The (331) surface of Ga3AlSb4 in P-43m was studied in r2SCAN+rVV10 (remark: may be polar), where its surface energy σ equals 0.8 J/m^2.